Simulation summary

compound; symmetry; method; strongest infrared line [cm-1]; strongest infrared line's intensity [km/mol]; total infrared intensity [km/mol]; highest polar longitudinal frequency [cm-1]
MgPtTeO6; P-31c; DFT-r2SCAN; 534; 2919; 5068; 706
SrLaCuTe2Se; Cmcm; r²SCAN+rVV10 and r²SCAN; 129; 383; 1132; 200
Li2O2 (lithium oxide); P-62m, No. 189; DFT-r2SCAN; 284; 410; 1308; 686
PtP2O7; P-1; DFT-r2SCAN; 1001; 2869; 10713; 1197